Computed values

We ran DD-RSH-CAM on v_O^{×} (next to 1 Pb and 2 Ti) in PbTiO4 (space group I41md) (24-atom cell) and found that its calculated maximum bandgap in the neighbourhood of the Fermi energy is 2.570 eV and its calculated gap between the highest occupied and lowest unoccupied levels is 2.570 eV.
We ran PBEsol on MnZn2AgS4 (space group I-42m) and found that its average DOS within approximately ±0.4 eV of the Fermi level is 0.281 states/eV per atom, its DOS spin polarization near EF is 99.27 % and its largest atomic spin magnetic moment is 3.544 μB.
We ran HSE06 on the (100) surface of Na4KI5 (space group Immm) (9.2 Å film) and found that its ⟨dNN⟩ is 3.113 angstrom, its slab thickness d between the centres of the outermost atoms is 7.362 angstrom and its shortest nearest-neighbor distance is 3.030 angstrom.
We ran LDA on Cl substituting for S (site 2 of 2) in ZnIn2S2Se2 (space group P1) (1 in 10) (remark: doubtful: it includes the strain energy of another functional's geometry) and found that its energy of substitution is 0.6 eV.
We ran r²SCAN on GaCoMo4Se7S (space group R3m) (remark: doubtful: the cells may differ in a second way, such as a distortion that only some of them made, so their differences needn't come from the stated change) and found that its calculated band gap is 0.3 eV.
We ran PBEsol on a neutral Si vacancy (next to 9 Si, 4 Ti and 1 W) in Ti3WSi8 (space group C222) (24-atom cell) and found that its average DOS within approximately ±0.4 eV of the Fermi level is 0.391 states/eV per atom.
When a neutral Mg vacancy (next to 10 Mg) in SrMg11Ni (space group P-1) (26-atom cell, from the pure elements) is calculated with SevenNet-l3i5 (machine-learned potential), the E_f is 0.5 eV.
When v_Pd^{×} in Pd2La2Mg (space group P4/mbm) (30-atom cell) is calculated with SCAN+rVV10, the average DOS within approximately ±0.4 eV of the Fermi level is 0.703 states/eV per atom.
We ran LDA on the (100) surface of iridium diboride (space group Pmmn) (7.8 Å film) and found that its calculated band gap is 0.0 eV.
We ran r2SCAN+D3(BJ)-ATM on Sc3GeS2 (space group P-3m1) and found that its V/N is 19 A^3/atom.
When N_O (site 2 of 6) in NbTiLaO6 (space group C2) (1 in 24) is calculated with r²SCAN, the energy of substitution is 5.6 eV.
We ran rev-vdW-DF2 on K substituting for Cs in Cs2SbOF5 (space group I4mm) (1 in 8) (remark: doubtful: the result may have an error that comes from the set-up or the analysis) and found that its calculated maximum bandgap in the neighbourhood of the Fermi energy is 2.927 eV.
When Zn2Au3Pd3Ca8 (space group Fmm2) is calculated with r²SCAN, the average DOS within approximately ±0.4 eV of the Fermi level is 0.470 states/eV per atom and the enthalpy of mixing ΔH_mix from the Pmm2 end members Ca4Au3Zn and Ca4Pd3Zn is -10.48 meV per atom.
We ran PET-OMat-S (machine-learned potential) on Al2AuZr2 (space group P4/mbm) and found that its C44 is 100.4 GPa, its Poisson's ratio (Hill) is 0.215, its longitudinal sound velocity vl (polycrystalline) is 5.302 km s⁻¹, its shear sound speed (polycrystalline) is 3.193 km s⁻¹ and its Debye temperature ΘD from the average sound velocity is 394.1 K.
We ran HSE06 on FeRuSrO6 (space group P312) and found that its magnetic moment is 0.7 μB per atom.
When Ca substituting for Ag in Ag3NO3Se (space group R3c) (1 in 12) is calculated with r²SCAN, the energy of substitution is -4.4 eV.
We ran EAM (force field) on Fe6Co (space group I4/mmm) and found that its V/N is 12 A^3/atom.
We ran r²SCAN on Pt3NiSr2Ge4 (space group P-4m2) and found that its average DOS within approximately ±0.4 eV of the Fermi level is 0.508 states/eV per atom.
When a neutral Co vacancy in BaFeCoP2 (space group I-4m2) (25-atom cell) is calculated with r²SCAN, the average DOS within approximately ±0.4 eV of the Fermi level is 0.470 states/eV per atom.
When monoclinic iron(III) niobate (space group P2/c) is calculated with PBEsol, the largest atomic spin magnetic moment is 3.964 μB.
When AgAuZr2 (space group P4mm) is calculated with PET-OMAD-S (machine-learned potential), the C44 is 76.01 GPa, the Poisson's ratio (Hill) is 0.313, the longitudinal sound velocity vl (polycrystalline) is 4.275 km s⁻¹, the shear sound speed (polycrystalline) is 2.230 km s⁻¹ and the Debye temperature ΘD from the average sound velocity is 276.8 K.
When BaMn2Bi2 (space group I4/mmm) is calculated with HSE06 (remark: not the ground state), the calculated band gap is 0.0 eV.
We ran r²SCAN on a (100) film of Ba2In3Bi2 (about 12 Å thick (on the ordered crystal's own axes)) and found that its work function φ is 3.3 eV.
When the (010) surface of InLa2Ge (space group Amm2) (9.2 Å film) is calculated with HSEsol (remark: doubtful: it includes the strain energy of another functional's geometry), the γ_surf is 1.2 J/m^2.
We ran r²SCAN on Fe_Al in chalcopyrite silver aluminum telluride (1 in 8) and found that its energy of substitution is 1.6 eV.
We ran r²SCAN on In2CuAsS2 (space group I-4m2) and found that its V/N is 24 A^3/atom.
We ran optPBE-vdW on Cd2Sn4Zn2O7N (space group Cm) (middle pair) (remark: doubtful: it includes the strain energy of another functional's geometry) and found that its binding energy Eb of the defect pair (negative for attraction) is -0.861 eV.
We ran PBEsol+DMFT on the (11-20) surface of MnHgTe2 (space group R-3m) (7.6 Å film) and found that its calculated band gap is 0.0 eV.
When AuBS2 (space group P21) is calculated with PBEsol (remark: doubtful), the one-third of the trace of the high-frequency dielectric tensor is 11.06 and the static refractive index n(0) averaged over directions is 3.325.
When Zn5Cu2Rh (space group C2/m) is calculated with HSE12, the average DOS within approximately ±0.4 eV of the Fermi level is 0.215 states/eV per atom.
When InZnAsTe (space group R3m) is calculated with HSE06, the calculated band gap is 0.9 eV.
When v_Ni^{×} in Ni3IrSc2 (space group R-3m) (24-atom cell, from the pure elements) is calculated with HSE06 (remark: doubtful: it includes the strain energy of another functional's geometry), the E_f is 1.9 eV.